compound & system & functional & remark & shortest bond length between an Ti atom of the adsorbate and an O atom of the surface [Å] & shortest bond length between an N atom of the adsorbate and an Ga atom of the surface [Å] & largest change in Ti-N bond length on adsorption [Å] & largest change in C-N bond length on adsorption [Å] & largest change in C-H bond length on adsorption [Å] \\
\hline
Ti(NMe2)4 adsorbed on hydroxylated β-Ga2O3(010), with 5.8 terminal OH and 5.8 bridging OH per nm² & molecular adsorbate, areal density 0.73 nm⁻² & r2SCAN+rVV10 & partly dissociated, with a bond stretched by over 18%; at best metastable, as a reacted form is lower in r2SCAN+rVV10 & 2.10 & 2.04 & 0.415 & 0.023 & -0.011 \\